Calculated properties

At the mBJ level, Hg8SSeTe6 (#25) shows a computed Eg of 0.0 eV.
According to LDA (VWN), CoFe2Mo3B3 (#38) has a computed Eg of 0.0 eV.
According to HSE, Sc3AlIn2N6 (Cm) has a computed Eg of 1.8 eV.
At the PBE0@PBE level, a (0001)-oriented slab of Ge3N4 (around 8 angstroms thick, outermost nitrogen swapped out for phosphorus) shows a computed Eg of 2.8 eV.
According to r2SCAN+rVV10, NbTaLiKO6 (#146) has a computed Eg of 3.3 eV.
According to HSE06@PBE, SnPbS2 (#38) has a computed Eg of 1.1 eV. As measured, SnPbS2 (Pnma) has an optical gap of 1.05 eV.
According to rev-vdW-DF2, a sheet of LuTlPI (R3m) (3 layers) has a computed Eg of 0.7 eV.
At the GGA-PBEsol level, a (101)-oriented TaHfO4 surface (#123) (film 8.6 angstroms in thickness) shows a computed Eg of 0.0 eV.
At the GGA-PBEsol level, a (110)-oriented 3C-SiC surface (#216) (9.3 Å thick hydrogen-passivated film) shows a computed Eg of 1.9 eV. Measurements on bulk SiC (3C, F-43m) find a band gap of 2.2 eV (bulk).
According to r²SCAN, a (010)-oriented GaCuSSe surface (#9) (film 7.8 angstroms in thickness) has a computed Eg of 1.4 eV. When bulk GaCuSSe (I-42d) is measured, the optical gap is 1.92 eV (absorption).
At the HSE level, a (010)-oriented AlBN2 surface (#26) (film 15.0 angstroms in thickness) shows a computed Eg of 3.1 eV.
According to DFT-LDA, a (100)-oriented slab of AlCuAg (around 8 angstroms thick, outermost silver swapped out for nickel) has a computed Eg of 0.0 eV.